| formula | symmetry | theory | remark | energy of mixing from Rb6OTe2 and K6OTe2 in the Fm-3m structure [meV/atom] |
|---|---|---|---|---|
| Rb3K3OTe2 | Fmm2 | WC | doubtful: it includes the strain energy of another functional's geometry | 3.106 |